DFT results

r2SCAN+rVV10 predicts that Tl$_{2}$HfI$_{6}$ (thallium hafnium iodide) (R$\bar{3}$, #148) has a hole effective mass m$_{h}$* in the (001) plane of 0.89 m_e and a hole eff. mass (c direction) of 2.6 m_e.
r²SCAN predicts that YAsP4 (P21/m) has an effective hole mass along a direction 19° from the a axis of 0.61 m_e, a hole mass along the b-axis of 1.1 m_e and a hole eff. mass (19° from ab-plane normal) of 1.6 m_e.
r2SCAN+rVV10 predicts that Fr2Zn2Se3 (C2/m) has a hole mass along the b-axis of 0.50 m_e, a hole eff. mass (15° from ab-plane normal) of 5.1 m_e and an effective hole mass along a direction 15° from the a axis of 36 m_e.
r2SCAN+U gives NaFe$_{2}$Mo$_{3}$O$_{12}$ (sodium iron molybdenum oxide) (P$\bar{1}$, #2) a hole mass along the b-axis of 35 m_e.